Computed values

Calculations on an O atom (neighbours Zn at 1.89 Å (which has 4 O), Zn at 1.96 Å (4 O), In at 2.14 Å (5 O); 2.31 Å from the defect) at an O vacancy (charge +2; the missing O was bonded to 2 In and 2 Zn; nearest metals Zn at 2.3 Å, In at 2.3 Å, In at 2.3 Å, Zn at 2.8 Å and Zn at 3.2 Å) in amorphous InGaZnO_x (In/Ga/Zn molar ratio 1/1/2) with LAK on r2SCAN geometries (remark: such values missed their lab check; a learned potential made the glass) yield a C_Q(¹⁷O) of 3.18 MHz and an EFG tensor asymmetry of 0.27. With r2SCAN, we obtain for an O atom (bonded to 1 Ga and 2 Zn; 3.46 Å from the defect) at an O vacancy (charge 0; the missing O was bonded to 1 Ga and 3 Zn; nearest metals Zn at 1.4 Å, Zn at 1.8 Å, Zn at 2.1 Å, Ga at 2.2 Å and Ga at 3.5 Å) in gallium zinc oxide (amorphous, 1 Ga per 1 Zn) (remark: such values missed their lab check; a learned potential made the glass) a C_Q(¹⁷O) of 4.33 MHz and an EFG tensor asymmetry of 0.67. With LAK on r2SCAN geometries, we obtain for an O atom (bonded to 2 In, 1 Ga and 1 Zn; 2.55 Å from the defect) at an O vacancy holding one H (charge +1; as H on metal; the missing O was bonded to 2 In, 1 Ga and 1 Zn; nearest metals Ga at 1.7 Å, In at 2.2 Å, In at 2.3 Å, Zn at 2.7 Å and Ga at 3.2 Å) in amorphous In-Ga-Zn oxide (In:Ga:Zn = 3:1:1) (remark: such values missed their lab check; a learned potential made the glass; includes a lasting rearrangement of the glass) a C_Q(¹⁷O) of 3.09 MHz. Calculations on an O atom (bonded to 3 In and 1 Zn; 3.21 Å from the defect) at an O vacancy (charge 0; the missing O was bonded to 3 In and 1 Zn; nearest metals In at 2.1 Å, In at 2.1 Å, Zn at 2.6 Å, In at 2.9 Å and Zn at 3.7 Å) in amorphous In-Ga-Zn oxide (In:Ga:Zn = 10:1:1) with LAK on r2SCAN geometries (remark: such values missed their lab check; a learned potential made the glass) yield a C_Q(¹⁷O) of 3.12 MHz. With LAK on r2SCAN geometries, we obtain for an O atom (bonded to 1 In, 1 Ga and 1 Zn; 3.13 Å from the defect) at an O vacancy with one H 3.4 Å away (charge -1; as H on metal; the missing O was bonded to 3 In and 1 Zn; the metals nearest to the vacant site are Ga at 1.6 Å, In at 1.7 Å, In at 2.4 Å, Zn at 3.0 Å and In at 3.6 Å) in amorphous In-Ga-Zn oxide (In:Ga:Zn = 2:1:1) (remark: such values missed their lab check; a learned potential made the glass; metals trap two of the electrons, and in HSE06 such forms are almost never as stable as charge +1) a C_Q(¹⁷O) of 4.26 MHz. With r2SCAN, we obtain for an O atom (bonded to 2 Ga and 1 Zn; 2.76 Å from the defect) at an O vacancy holding one H (charge +1; as H on metal; the missing O was bonded to 2 Ga and 1 Zn; nearest metals Ga at 1.6 Å, Zn at 2.6 Å, Ga at 2.7 Å, Ga at 2.9 Å and Ga at 3.1 Å) in amorphous InGaZnO_x (In/Ga/Zn molar ratio 1/2/1) (remark: such values missed their lab check; a learned potential made the glass) a C_Q(¹⁷O) of 5.72 MHz and an EFG tensor asymmetry of 0.30. Calculations on an O atom (bonded to 1 In, 1 Ga and 1 Zn; 3.59 Å from the defect) at an O vacancy (charge 0; the missing O was bonded to 1 Ga and 3 Zn; nearest metals Zn at 1.6 Å, Ga at 1.7 Å, Zn at 2.3 Å, Zn at 2.5 Å and In at 3.2 Å) in amorphous In-Ga-Zn oxide (In:Ga:Zn = 3:2:1) with r2SCAN (remark: such values missed their lab check; a learned potential made the glass) yield a C_Q(¹⁷O) of 5.37 MHz and an EFG tensor asymmetry of 0.40. Calculations on an O atom (bonded to 2 Ga and 1 Zn; 1.89 Å from the defect) at interstitial H (charge -1; as a hydroxyl; nearest metals Zn at 2.4 Å, Ga at 2.4 Å, Ga at 2.6 Å, Ga at 2.8 Å and Zn at 3.1 Å) in amorphous InGaZnO_x (In/Ga/Zn molar ratio 1/3/6) with HSE06 on r2SCAN geometries (remark: such values missed their lab check; a learned potential made the glass; metals trap two of the electrons, and in HSE06 such forms are almost never as stable as charge +1; the sign means little, as η is near 1) yield a C_Q(¹⁷O) of -4.15 MHz. Calculations on an O atom (bonded to 2 In and 2 Zn at 2.03 to 2.28 Å) in indium zinc oxide (amorphous, 1 In per 3 Zn) (undefected host, quenched structure no. 6) with r2SCAN (remark: such values missed their lab check; a learned potential made the glass) yield a C_Q(¹⁷O) of 2.33 MHz and an EFG tensor asymmetry of 0.45. With HSE06 on r2SCAN geometries, we obtain for an O atom (bonded to 2 In and 2 Zn; 2.29 Å from the defect) at an O vacancy (charge +2; the missing O was bonded to 4 Zn; nearest metals Zn at 2.3 Å, Zn at 2.4 Å, Zn at 2.4 Å, Zn at 3.3 Å and Zn at 3.4 Å) in amorphous form of InGaZnO₄ (remark: such values missed their lab check; a learned potential made the glass) a C_Q(¹⁷O) of -3.40 MHz. With HSE06 on r2SCAN geometries, we obtain for an O atom (bonded to 2 In and 1 Zn; 3.36 Å from the defect) at an O vacancy (charge +2; the missing O was bonded to 2 In and 1 Zn; nearest metals Zn at 2.3 Å, In at 2.3 Å, In at 2.8 Å, In at 3.1 Å and In at 3.2 Å) in amorphous InGaZnO_x (In/Ga/Zn molar ratio 2/1/3) (remark: such values missed their lab check; a learned potential made the glass) a C_Q(¹⁷O) of 5.97 MHz. With HSE06 on r2SCAN geometries, we obtain for an O atom (bonded to 1 Ga and 3 Zn; 2.83 Å from the defect) at an O vacancy holding two H (charge 0; as two H on metals; the missing O was bonded to 1 Ga and 3 Zn; nearest metals Ga at 1.6 Å, Zn at 2.1 Å, Zn at 2.2 Å, Zn at 3.0 Å and Zn at 3.5 Å) in amorphous Ga-Zn oxide (Ga:Zn = 1:5) (remark: such values missed their lab check; a learned potential made the glass; includes a lasting rearrangement of the glass) a C_Q(¹⁷O) of 3.39 MHz. With HSE06 on r2SCAN geometries, we obtain for an O atom (bonded to 2 In and 1 Ga; to 3 In and 1 Ga without the defect; 1.57 Å from the defect) at an O vacancy holding two H (charge +2; as one H on metal and a hydroxyl; the missing O was bonded to 2 In and 2 Ga; nearest metals Ga at 1.8 Å, Ga at 1.9 Å, In at 2.7 Å, In at 3.2 Å and Ga at 3.5 Å) in indium gallium oxide (amorphous, 2 In per 1 Ga) (remark: such values missed their lab check; a learned potential made the glass; includes a lasting rearrangement of the glass) a C_Q(¹⁷O) of 3.45 MHz. Calculations on an O atom (bonded to 2 Ga and 1 Zn; 3.17 Å from the defect) at interstitial H (charge -1; as H on metal; nearest metals Zn at 1.7 Å, Ga at 2.0 Å, Zn at 2.0 Å, Ga at 3.1 Å and Zn at 3.2 Å) in amorphous In-Ga-Zn oxide (In:Ga:Zn = 2:1:2) with HSE06 on r2SCAN geometries (remark: such values missed their lab check; a learned potential made the glass; usually not the lowest form at this charge) yield a C_Q(¹⁷O) of 5.15 MHz. With HSE06 on r2SCAN geometries, we obtain for an O atom (neighbours Ga at 1.84 Å (which has 4 O), Zn at 1.94 Å (4 O), In at 2.13 Å (5 O); 2.44 Å from the defect) at an O vacancy with one H 2.4 Å away (charge -1; as H on metal; the missing O was bonded to 2 In, 1 Ga and 1 Zn; the metals nearest to the vacant site are In at 1.5 Å, In at 1.8 Å, Zn at 2.6 Å, Ga at 2.9 Å and Zn at 3.7 Å) in amorphous InGaZnO_x (In/Ga/Zn molar ratio 5/1/3) (remark: such values missed their lab check; a learned potential made the glass; it may ionize in a larger cell; metals trap two of the electrons, and in HSE06 such forms are almost never as stable as charge +1) a C_Q(¹⁷O) of 6.52 MHz and an EFG tensor asymmetry of 0.16. Calculations on an O atom (bonded to 1 In and 3 Zn; 2.75 Å from the defect) at interstitial H (charge -1; as a hydroxyl; nearest metals In at 2.5 Å, Zn at 2.5 Å, In at 2.6 Å, In at 2.7 Å and In at 3.0 Å) in indium zinc oxide (amorphous, 2 In per 1 Zn) with r2SCAN (remark: such values missed their lab check; a learned potential made the glass; it may ionize in a larger cell; metals trap two of the electrons, and in HSE06 such forms are almost never as stable as charge +1) yield a C_Q(¹⁷O) of 2.68 MHz and an EFG tensor asymmetry of 0.72.